Computed values

When LiSc (space group Pm-3m, cubic) is calculated with r2SCAN+rVV10, the magnetization M is 0.00 μ_B/atom.

When Ba4O3(O2) (space group Pm, monoclinic) is calculated with DFT-r2SCAN, the magnetization M is 0.00 μ_B/atom.

When Na3Pt4B2 (space group Amm2, orthorhombic) is calculated with DFT-PBEsol, the magnetization M is 0.00 μ_B/atom.

When Zn3WN4 (space group P-43m, cubic) is calculated with DFT (LDA), the magnetization M is 0.00 μ_B/atom.

We ran r2SCAN+rVV10 on Ca(IO3)2 (space group P21/c, monoclinic) and found that its magnetization M is 0.00 μ_B/atom.

When LiAcAsH (space group P-6m2, hexagonal) is calculated with DFT-HSE06, the magnetization M is 0.00 μ_B/atom.

When Bi2O2(BO3) (space group Cmc21, orthorhombic) is calculated with DFT-r2SCAN, the magnetization M is 0.00 μ_B/atom.

When Dy3Hg3Sn2 (space group Cmcm, orthorhombic) is calculated with DFT-r2SCAN (remark: 4f moments left out), the magnetization M is 0.00 μ_B/atom.

When AcBiTe (space group P4/nmm, tetragonal) is calculated with optB86b-vdW, the magnetization M is 0.00 μ_B/atom.

We ran r2SCAN+rVV10 on Si2TeO7 (space group P-1) and found that its magnetization M is 0.00 μ_B/atom.

We ran DFT-r2SCAN on OsSbTe (space group P21/c, monoclinic) and found that its magnetization M is 0.00 μ_B/atom.

We ran DFT-HSE06 on NaScTi2O6 (space group Pmn21, orthorhombic) and found that its magnetization M is 0.00 μ_B/atom.